With TM, we obtain for ZrTiN2 (P-3m1) a density of states within about 0.4 eV of the Fermi energy of 0.374 states/eV per atom.